compound & symmetry & theory & result \\
\hline
low-temperature trivanadium pentoxide & - & r²SCAN+U & elastic constant C$_{44}$ 104 GPa; elastic constant C$_{55}$ 83.4 GPa; elastic constant C$_{66}$ 85.7 GPa; elastic constant C$_{15}$ 15.6 GPa; elastic constant C$_{25}$ 9.7 GPa; elastic constant C$_{35}$ -28.8 GPa \\
BiGa$_{2}$OF$_{7}$ & Imm2 & r²SCAN & elastic constant C$_{44}$ 1.4 GPa; elastic constant C$_{55}$ 5.9 GPa; elastic constant C$_{66}$ 38.3 GPa \\
Mg$_{5}$RhPt$_{6}$ & Immm & r²SCAN & elastic constant C$_{11}$ 230 GPa; elastic constant C$_{12}$ 127 GPa; elastic constant C$_{13}$ 123 GPa; elastic constant C$_{22}$ 199 GPa; elastic constant C$_{23}$ 129 GPa; elastic constant C$_{33}$ 220 GPa \\
MnHfN$_{2}$ & I4$_{1}$/amd & r²SCAN & elastic constant C$_{11}$ 456 GPa; elastic constant C$_{12}$ 117 GPa; elastic constant C$_{13}$ 116 GPa; elastic constant C$_{33}$ 230 GPa; elastic constant C$_{44}$ 132 GPa; elastic constant C$_{66}$ 156 GPa \\
La$_{4}$GeAs$_{2}$S & P2/m & r²SCAN+rVV10 & elastic constant C$_{44}$ 55.2 GPa; elastic constant C$_{55}$ 56.1 GPa; elastic constant C$_{66}$ 43.2 GPa; elastic constant C$_{15}$ -20.7 GPa; elastic constant C$_{25}$ 19.1 GPa; elastic constant C$_{35}$ -2.1 GPa \\
TiTa$_{3}$O$_{6}$ & R-3 & r²SCAN+U & elastic constant C$_{15}$ -18.5 GPa \\
BaSrMnSe$_{3}$ & Pnma & r²SCAN+rVV10 & elastic constant C$_{44}$ 21.3 GPa; elastic constant C$_{55}$ 27.7 GPa; elastic constant C$_{66}$ 24.8 GPa \\
La$_{2}$Pt$_{6}$Si & P-3m1 & r²SCAN & elastic constant C$_{11}$ 251 GPa; elastic constant C$_{12}$ 118 GPa; elastic constant C$_{13}$ 116 GPa; elastic constant C$_{33}$ 223 GPa; elastic constant C$_{44}$ 35.3 GPa; elastic constant C$_{14}$ 11.3 GPa \\